Simulation summary

r²SCAN predicts that Ba$_{6}$IrAgAu$_{2}$ [R3] has a principal component of the electric field gradient at the iridium site of -0.58 ×10²¹ V/m², an Ir quadrupolar asymmetry parameter η$_{Q}$ of 0.00, a size of the Ir NMR quadrupolar coupling C$_{Q}$ of 11.5 MHz and a highest zero-field quadrupole resonance frequency of the Ir nuclei of 5.75 MHz. HSE06 with spin–orbit coupling gives Ca$_{4}$BiSbS [I4mm] a ratio of electrical conductivity to relaxation time at 600 K without doping of 0.00012 ×10¹⁸ per Ω m s and a ratio of electrical conductivity to relaxation time at 900 K without doping of 0.0069 ×10¹⁸ per Ω m s. r2SCAN+rVV10 predicts that VOF$_{3}$ [Pc] has an rms displacement of V along the a axis at 298 K of 0.102 Å, an rms displacement of V along the b axis at 298 K of 0.100 Å, a 298 K rms displacement ⟨u_c²⟩^(1/2) of vanadium atoms of 0.090 Å, an rms displacement of O along the a axis at 298 K of 0.137 Å, an rms displacement of O along the b axis at 298 K of 0.122 Å and a 298 K rms displacement ⟨u_c²⟩^(1/2) of oxygen atoms of 0.106 Å. r²SCAN gives HfNb$_{2}$Au$_{6}$ [R-3m] a principal component of the electric field gradient at the hafnium site of 2.09 ×10²¹ V/m², a Hf quadrupolar asymmetry parameter η$_{Q}$ of 0.00, a size of the Hf NMR quadrupolar coupling C$_{Q}$ of 170 MHz, a highest zero-field quadrupole resonance frequency of the Hf nuclei of 36.5 MHz and a principal component of the electric field gradient at the niobium site of 0.82 ×10²¹ V/m². r2SCAN with spin–orbit coupling gives Ti$_{2}$CoRh [P4/mmm] a magnetic anisotropy energy density of -0.13 MJ/m³ and an E$_{MAE}$ of -0.044 meV per magnetic atom. r2SCAN with HSE06 band edges gives a Mn substitutional on Ga in Ga$_{4}$SiO$_{8}$ [C2/m] (4i site at (0.46, 0, 0.28), under the growth conditions most favorable for the defect) (remark: further charges may be stable) a ΔH$_{f}$ (E$_{F}$ = E$_{VBM}$ + E$_{g}$/2) of 1.32 eV. r²SCAN predicts that Ca5Al2N4 [Cmce] has a heat of formation of -1.06 eV atom⁻¹. r2SCAN with spin–orbit coupling predicts that holes in Li2SnS3 [C2/c] has a max. power factor/τ (T = 300 K) of 42 ×10¹⁰ W/(m K² s), a max. power factor/τ (T = 600 K) of 64 ×10¹⁰ W/(m K² s) and a max. power factor/τ (T = 900 K) of 79 ×10¹⁰ W/(m K² s).